Calculated properties

When the CHOH* fragmentation step giving CH* + OH* on an Ir(111) slab is calculated with rev-vdW-DF2 (remark: not checked against measurements), the energy change of the surface reaction, each species adsorbed on its own is -0.32 eV.
We ran r2SCAN+rVV10//rev-vdW-DF2 on the elementary step CH2CH* + O* → CH2C* + OH* on Ru(10-15) (remark: not checked against measurements) and found that its energy change of the surface reaction, each species adsorbed on its own is -0.25 eV.
When the reaction cyclo[CH(SiI)CHCHCHCH]* → (Cp)* + SiI* on Si-terminated C54-TiSi2(111) is calculated with optB88-vdW//rev-vdW-DF2 (remark: not checked against measurements; the surface itself rearranges), the energy change of the surface reaction, each species adsorbed on its own is -0.17 eV.
When the CCHC(O)CCHC* fragmentation step giving CCHC(C)O* + CHC* on an Mo(110) slab is calculated with rev-vdW-DF2 (remark: not checked against measurements), the energy change of the surface reaction, each species adsorbed on its own is -0.56 eV.
We ran ωB97M-V//r2SCAN+rVV10 on the reaction BH3(g) → BH2* + H* (dissociative adsorption; BH2 goes to the C atom and H to the Si atom) at an atom of a step's edge and a top atom bonded to it (bare C and bare Si) on otherwise H-covered 4H-SiC(0001) with bilayer steps (2.62 nm² cell) (remark: not checked against measurements) and found that its reaction energy relative to the separated reactants is -3.28 eV.
We ran optB88-vdW//rev-vdW-DF2 on the surface reaction CFCO_ads → CCO_ads + F_ads on single-crystal Cu(111) (remark: not checked against measurements) and found that its energy change of the surface reaction, each species adsorbed on its own is -1.60 eV.
We ran rev-vdW-DF2//r2SCAN+rVV10 on the reaction [CH3O3S]* + MoCl5 → Cl* + [CH3O3S]MoCl4 at a full inhibitor layer of methanesulfonic acid (bound by MeSO3H + OH* → CH3SO3* + H2O; 3.4 per nm²), less one molecule per cell, on amorphous SiO2 with 4.1 OH/nm² (simulation cell cross-section 1.45 nm²) (remark: not checked against measurements; one patch of a glass that a learned potential made; the slab has a lower form) and found that its ΔE_rxn (separated reactants → adsorbed products) is -0.22 eV and its reaction energy from the separated reactants to the separated products is 0.30 eV.
When RhH(PF3)* → RhH* + PF3* over the Si-terminated (011) facet of RhSi (MnP-type structure, b < a < c) is calculated with r2SCAN+rVV10//rev-vdW-DF2 (remark: this method puts whole depositions too far uphill), the energy change of the surface reaction, each species adsorbed on its own is 0.76 eV.
We ran r2SCAN+rVV10//rev-vdW-DF2 on the dissociation of adsorbed EtCp into cyclo[C(CHCH3)CHCHCHCH]* and H* on the Rh(211) surface (remark: not checked against measurements; the slab's lower magnetic state isn't used) and found that its energy change of the surface reaction, each species adsorbed on its own is -0.47 eV.